DFT results

With r2SCAN+D3(BJ)-ATM, we obtain for trigonal Al3AsSb2 in P3m1 a softest optical mode frequency at q = 0 (negative if unstable) of 35.41 cm-1.

Calculations on trigonal TiSiO4 in P-3m1 (under 2 GPa) with DFT (r2SCAN) yield a hole effective mass m_h* harmonically averaged over directions of 1.152 m0.

Calculations on trigonal MgNi2O3 in P-3m1 with DFT (r2SCAN) yield a hole effective mass m_h* harmonically averaged over directions of 1.307 m0 and a maximum site-projected spin moment of 1.666 Bohr magnetons.

Calculations on rhombohedral CuInSn2O6 in R3 with DFT (PBE) yield a volume per atom of 13.0 Å³ per atom.